{"formula": "In₂Ga₂S₅Se", "sg": "C2, #5", "xc": "GGA-PBEsol", "remark": "doubtful: the gap is so narrow that the bands may be crossed or inverted", "calculated band gap Eg [eV]": 0.05}